First-principles data

Within PBEsol, ordered Mg0.5Zn0.5S (space group P-4m2) (-1% biaxial strain in the (001) plane) is found to have a minimum optical phonon frequency ω_min at the Γ point (imaginary modes negative) of 97.46 1/cm, a direction-averaged optical dielectric constant of 5.053, a zero-frequency electronic refractive index (directional average) of 2.248 and a refractive index difference n_e − n_o of -0.023. PbCd5Te2S4 (space group P1) was studied in PBEsol, where its hole eff. mass (directional harmonic avg.) equals 0.816 m₀, its shear modulus (VRH average) equals 10.01 GPa, its VRH-averaged elastic modulus E equals 27.58 GPa, its maximum zone-centre phonon frequency ω_max of the modelled cell equals 284.1 1/cm, its formation energy referenced to the R3 phases of PbCd5S6 and PbCd5Te6 equals 2.758 meV per atom and its Hill-averaged Poisson ratio equals 0.378.